Computed values

| crystal | case | method | remark | result |
|---|---|---|---|---|
| a-HfO2 with an OH site density of 6.7 sites/nm² | reaction O-H* + HfCl4 → O-HfCl3* + HCl at a full inhibitor layer of butyltrihydroxysilane (bound by Si(nBu)(OH)3 + OH* → SiC4H11O3* + H2O; 4.2 per nm²), 1.19 nm² surface unit cell, gas-phase pressure of 10 Pa | transition-state theory on optB88-vdW//r²SCAN+rVV10 | not checked against measurements; an unconfirmed saddle; one patch of a glass that a learned potential made; other bonds change too; the reference layer relaxed to a lower form; with estimated vibrations | log10 of the site-normalized net reaction rate in s⁻¹ at 150 °C, with competing channels neglected -8.1; log10 of the site-normalized net reaction rate in s⁻¹ at 250 °C, with competing channels neglected -6.8; log10 of the site-normalized net reaction rate in s⁻¹ at 350 °C, with competing channels neglected -5.9 |
| bare TiN(100) | reaction [C5H7N2]* + Ru(tmm)(CO)3 → [C5H7N2]Ru(tmm)(CO)2* + CO (Ru(tmm)(CO)3 = tricarbonyl(trimethylenemethane)ruthenium) at a full inhibitor layer of 1,3-dimethylimidazol-2-ylidene (bound by IMe → C5H7N2* + ½ H2; 3.4 per nm²), 1.78 nm² cell | rev-vdW-DF2//r²SCAN+rVV10 | not checked against measurements; from a constrained structure, not a true saddle; its electronic state is in doubt | surface reaction barrier starting from the adsorbed state 4.15 eV |
| a-SiO2 with an OH site density of 4.1 sites/nm² | reaction O-[C3H9Si]* + Si(NCO)4 → O-Si(NCO)3* + [C3H9Si]NCO at a full inhibitor layer of (dimethylamino)trimethylsilane (bound by SiMe3(NMe2) + H* → SiC3H9* + C2H7N; 2.8 per nm²), less one molecule per cell,, 1.45 nm² surface unit cell, gas-phase pressure of 10 Pa | transition-state theory on r²SCAN+rVV10 | not checked against measurements; one patch of a glass that a learned potential made; the slab has a lower form; with estimated vibrations | lg(A/s⁻¹) for the forward reaction of the adsorbed reactant, T = 250 °C 11.1; log10 of the rate constant from the adsorbed state in s⁻¹ at 250 °C -11.9 |
| clean W(110) | reaction Mo(PhEt)2 → C16H19Mo* + H* (by C-H scission; Mo(PhEt)2 = bis(ethylbenzene)molybdenum) at a full inhibitor layer of pyridine (bound by pyridine → C5H4N* + ½ H2; 4.7 per nm²), less one molecule per cell,, supercell area of 1.48 nm² | rev-vdW-DF2//r²SCAN+rVV10 | not checked against measurements; a higher saddle may lie on the way; a spectator ligand has slipped on or left its metal; a structure isn't fully relaxed; other bonds change too; the inhibitors move aside, over an unknown barrier | saddle-point energy relative to the isolated reactants 0.20 eV; transition-state destabilization by the inhibitor (positive if raised), inhibited minus uninhibited surface at their respective best sites 3.45 eV |